First-principles data

the gas-phase insertion AlH(CH3)2 + SiH2 → AlH(SiH2CH3)(CH3) by ωB97X-D3(BJ) => product Al-C distance for the bond that was broken 3.62 Å, BO_Mayer(Al–C) of the broken bond in the product 0.00, product Al-Si bond length (bond formed by the reaction) 2.44 Å, product Mayer bond order for the newly created Al–Si bond 0.92, product Si-C bond length (bond formed by the reaction) 1.89 Å, product Mayer bond order for the newly created Si–C bond 1.10
gaseous AlMe(NCO)⁺, singlet, cation of: (isocyanato)(methyl)aluminium by ωB97X-D3(BJ) => r(Al-C) (center to ligand) 1.901 Å, Al–N distance 1.686 Å, angle C-Al-N 180 degrees